We ran transition-state theory on rev-vdW-DF2//r2SCAN+rVV10 on the reaction SiH2I2(g) → SiH2I* + I* (dissociative adsorption; SiH2I goes to the Si rest atom and I to the Si adatom) at an adatom and the nearest rest atom (bare Si and bare Si) on adatom-reconstructed clean Si(111)-2×2 (periodic surface cell, 1.54 nm²) (remark: r2SCAN+rVV10 missed its lab check on barriers) and found that its log10 of the number of barrier crossings per second per free site from the gas at 1 Torr, 400 °C is 2.3, its log10 of the number of barrier crossings per second per free site from the gas at 1 Torr, 600 °C is 1.9, its log10 of the number of barrier crossings per second per free site from the gas at 1 Torr, 800 °C is 1.7, its log10 of the number of barrier crossings per second per free site from the gas at 1 Torr, 1000 °C is 1.6, its log10 of the rate coefficient in s⁻¹ for crossing the barrier out of the adsorbed state at 400 °C is 10.1 and its log10 of the rate coefficient in s⁻¹ for crossing the barrier out of the adsorbed state at 600 °C is 10.6.
We ran r2SCAN on Na diffusion via vacancies in niobium subnitride (Nb2N) (P-31m) (substitutional on the Nb site, paired with V_Nb) (remark: not checked against measurements; activation energies built on it missed their lab check) and found that its migration energy in the (001) plane is 3.64 eV, its upper bound on the 3D migration barrier is 3.96 eV and its highest transition-state energy among the impurity hops, referenced to the ground-state impurity–vacancy complex is 1.47 eV.
We ran r2SCAN on a pair made of a H interstitial and an Al atom occupying a Si lattice site (H_i–Al_Si) in α-quartz silicon(IV) oxide (P3_221) (total spin moment of 0 μB in the 0 charge state and 1 μB in the -1 charge state) (remark: one charge is never the lowest (negative U); this method missed its lab check) and found that its transition level ε(0/-) measured from the VBM is 6.21 eV and its transition level ε(0/-) measured down from the CBM is 0.40 eV.
We ran HISS + one-dimensional multiphonon theory with HSE06 coupling on a pair made of a F atom occupying a C lattice site and C on the Si site (F_C–C_Si) in 4H-carborundum (on a hexagonal Si lattice site and a quasi-cubic C lattice site, total spin moment 1 μB in the 0 charge state and 0 μB in the -1 charge state) (remark: such values missed their lab check badly, and real capture can be far faster) and found that its electron-capture cross section of the 0 charge state at 300 K, direct multiphonon process is 1.7e-14 cm².
When interstitial F (F_i) diffusion in zirconium disilicide (ZrSi2) (Cmcm) (direction of maximum diffusivity [100], in F2 at 1 bar, extrapolated from infinite dilution, compound phases not considered) is calculated with RPBE + harmonic transition-state theory on rescaled r2SCAN geometries and vibrations (remark: not checked against measurements), the log10 permeability in atoms/(m·s) at 400 °C is 16.6 and the log10 permeability in atoms/(m·s) at 800 °C is 17.3.
When SiCl3CH3(ads) → SiCl2CH3(ads) + Cl(ads) on Ti5Si3(0001) with mixed Si/Ti termination is calculated with optB88-vdW//rev-vdW-DF2 (remark: not checked against measurements; the program warned about an electronic state), the reaction energy for separately adsorbed reactants and products is -3.29 eV.
When interstitial B (B_i) diffusion in vanadium aluminium carbide (V2AlC) (P6_3/mmc) (slowest direction, parallel to [001]) is calculated with r2SCAN+rVV10 + harmonic transition-state theory on rescaled r2SCAN geometries and vibrations (remark: not checked against measurements; most of the impurity would be trapped at vacancies, so a measured diffusivity would be lower), the log₁₀ D (D in m²/s) at 100 °C is -44.2, the log₁₀ D (D in m²/s) at 400 °C is -27.0, the log₁₀ D (D in m²/s) at 800 °C is -19.1, the effective activation energy of diffusivity, −kB d(ln D)/d(1/T), at 400 °C is 2.84 eV and the log₁₀[D₀/(m² s⁻¹)] at 400 °C is -5.8.
When an I atom (bonded to 2 Ni of the surface) of reacted TiI4 (split into I2Ti (on Ni and Si), I (on Si) and I (on Ni)) on clean (010) face of orthorhombic NiSi (Pnma, shortest axis b) (adsorbed at an areal density of 0.89/nm²) is calculated with r2SCAN on r2SCAN+rVV10 geometries (remark: the thin slab distorts; the surface is metastable, as it has a lower form; other products may be lower), the net Bader charge of the iodine atom in the ground state is -0.29 e, the q_Bader(I) with the core hole (hole charge included) is 0.06 e and the core-hole-induced increase in the adsorbate's Bader electron count (overestimates CT) is 0.74.
When Na migration by the vacancy mechanism in Re (P63/mmc) (on Re's site, paired with a vacancy of Re) is calculated with r2SCAN, the QTAIM charge of Na in the ground-state configuration is 0.73 e, the magnetic moment of the sodium atom in the minimum-energy configuration is 0 μB, the relaxation volume in the lowest-energy state is -1.4 Å³ and the nearest sodium-rhenium separation in the lowest-energy state is 2.71 angstrom.
When γ-InSe (R3m) with 2 % of the In atoms substituted by Cd, i.e. 3.4×10²⁰ Cd per cm³ (3D bulk layered phase, charge-neutral ordered dopants, site bonded to 3 Se and 1 In, upper half of its layer along z, undoped r2SCAN+rVV10 cell, 3m dopant site, no spin-orbit) is calculated with TASK on r2SCAN+rVV10 geometries (remark: not checked against measurements; another form is close in energy, and other methods may prefer it), the depth of the Fermi level below the VBM is 0.232 eV and the EC − EF is 1.704 eV.
When AlMe2(OiPr) adsorbed on bare GaN(10-10) (coverage 1.01 per nm², reacted: split into AlC4H10O (on Ga and N) and CH3 (on Ga), 1 Al-C bond opened) is calculated with HSE06-D3//r2SCAN+rVV10 (remark: not checked against measurements; counts from the monomer, though the vapour can be largely dimers; other products may be lower), the reactive adsorption energy from the gas (negative if exothermic) is -4.25 eV.
We ran RPBE//rev-vdW-DF2 on the elementary step Co(CO)3(NO)* → Co(CO)3* + NO* over the Co/Si termination of CoSi(100) after deposition of 20.5 Co atoms per nm² (cell cross-section 1.17 nm^2) and found that its transition-state energy referenced to the vapor-phase reactant is -1.22 eV.
We ran HSE06 on a Pd interstitial (Pd_i) in MgZn3Se4 (P-43m) (atomically ordered alloy) (remark: a lower state may be missing; a charge may not be stable; this method missed its lab check) and found that its q_max (stable charge states) is 2 e.
We ran r2SCAN+rVV10 on the reaction MgCp2 → Mg(C5H5)* + C5H5* (dissociative adsorption) on bare Ge(100), with buckled dimers (p(2×2)) (periodic surface cell, 1.28 nm²) (remark: not checked against measurements) and found that its pre-reaction adsorption energy, negative when bound is -0.96 eV, its ΔE_rxn from the separated reactants to the product is -0.91 eV and its ΔE_rxn from the separated reactants to the product, at the most favourable site found is -1.39 eV.
We ran LAK on r2SCAN geometries on substitutionally Ti-doped Zn2SnO4 (P4122) (12.5% of Zn sites, 3.1×10²¹ cm⁻³) (neutral dopant in a periodic supercell, site coordinated by 6 O, undoped r2SCAN lattice parameters, without SOC) (remark: the same calculation in HSE06 missed its lab check; dopant states pin the Fermi level, so the carrier count is an estimate) and found that its conductivity effective mass along c (pristine host, rigid-band model, same electron density) is 0.547 m0 and its basal-plane (⊥ c) electron conductivity mass of the pristine host under equivalent rigid-band n-type doping is 0.550 m0.
We ran r2SCAN with half a core hole on an O atom (of a hydroxyl; neighbours In at 2.21 Å (which has 6 O), In at 2.22 Å (6 O), Ga at 2.23 Å (5 O); H at 0.965 Å; 0.96 Å from the defect) at interstitial H (charge +1; as a hydroxyl; nearest metals Ga at 2.6 Å, In at 2.7 Å, In at 2.7 Å, Ga at 3.0 Å and Zn at 3.4 Å) in a-InGaZnO4 (1 eV smearing, energy calibration from the experimental ZnO peak position) (remark: not checked against measurements; a learned potential made the glass; includes a lasting rearrangement of the glass) and found that its oxygen K-edge photoabsorption cross section at peak 1 of 3 is 1.08 Mb, its O K-edge absorption cross section at the 2nd of 3 peaks is 1.21 Mb and its σ_peak (O K-edge XAS, peak 3 of 3) is 0.73 Mb.
We ran HSE06 on r2SCAN geometries on an O atom (bonded to 1 In, 2 Ga and 1 Zn; 2.86 Å from the defect) at interstitial H (charge -1; as a hydroxyl; nearest metals Ga at 2.5 Å, Zn at 2.7 Å, Ga at 2.8 Å, Zn at 2.9 Å and In at 2.9 Å) in amorphous oxide with a metal composition of In:Ga:Zn = 1:3:6 (remark: such values missed their lab check; a learned potential made the glass; metals trap two of the electrons, and in HSE06 such forms are almost never as stable as charge +1; includes a lasting rearrangement of the glass) and found that its ¹⁷O quadrupole coupling constant (C_Q) is -1.48 MHz.
We ran optB88-vdW//rev-vdW-DF2 on N adatom on Ru(10-15) already carrying 8.9 NH species/nm² (cell cross-section 1.35 nm^2) (remark: the same calculation in rev-vdW-DF2 missed its lab check on clean surfaces; the layer rearranges into a higher form than its reference, and a lower one may exist) and found that its formation energy with NH3(g) and H2(g) as reference states is 0.78 eV and its adsorption energy relative to that on the clean surface (positive = destabilized) is 1.10 eV.
When the reaction Ir(MeCp)(cod)* → Ir(cyclo[CH2CH2CHCHCH2CHCHCH])(MeCp)* + H* on Ir(100) (cod: 1,5-cyclooctadiene) is calculated with RPBE//rev-vdW-DF2, the activation energy from the adsorbed reactant is 0.69 eV and the transition-state energy referenced to the vapor-phase reactant is 0.79 eV.
We ran r2SCAN on HSE06 geometries on a pair made of a Ta atom occupying a Zr lattice site and a Sr atom occupying a Zr lattice site (Ta_Zr–Sr_Zr) in monoclinic zirconium(IV) oxide (charge -2, spin 1/2, about C1 symmetry, nucleus: Sr with 7 O at 2.29 to 2.48 Å, part of the defect, 3.36 Å from the atom with the most spin) and found that its ⁸⁷Sr QCC (eQV_zz/h) is 42.9 MHz and its integrated spin magnetization in the atom's Voronoi volume is 0.000 electrons.
We ran r2SCAN with HSE06 band edges on a Pd interstitial (Pd_i) in ordered inverse spinel dizinc stannate (P4_122) (remark: a further charge may be stable; a lower state may be missing) and found that its q_max (stable charge states) is 4 e and its minimum stable charge state is 0.00 e.
We ran r2SCAN+rVV10 on the etch step CF4(g) → CF3 (on 1 Ag) + F (on 3 Ag) (CF4 breaking its C-F bond) on bare Ag(111) (1.15 nm² cell) and found that its zero-point correction to the activation barrier from the adsorbed state is -0.11 eV, its zero-point energy correction to the transition-state energy, relative to the separated reactants is -0.10 eV, its zero-point energy change upon adsorption prior to reaction is 0.01 eV and its zero-point correction to ΔEr, infinitely separated reactants to product is -0.09 eV.
We ran PW6B95-D3(BJ)//ωB97X-D3(BJ) on the RC for the gas-phase protolysis SnCl2 + HN(CH3)2 → Sn(N(CH3)2)Cl + HCl (spin multiplicity 1) (remark: not checked against measurements) and found that its H_rel (298 K, separated reactants as zero) is -104.2 kJ mol⁻¹.
We ran optB88-vdW//rev-vdW-DF2 on the reaction 31 Ni(CH2CHCH2)2(g) + 6 Si2Cl6(g) + 18 H2(g) → Ni31Si12(s) + 31 CH3CHCH2(g) + 31 CH2CCH2(g) + 36 HCl(g) (remark: this method missed its lab check, putting depositions too far uphill) and found that its reaction energy (electronic) is 14.69 eV, its reaction Gibbs energy at 200 °C with all gaseous species at partial pressures of 1 bar is -22.62 eV, its reaction Gibbs energy at 300 °C with all gaseous species at partial pressures of 1 bar is -29.97 eV and its reaction Gibbs energy at 400 °C with all gaseous species at partial pressures of 1 bar is -37.21 eV.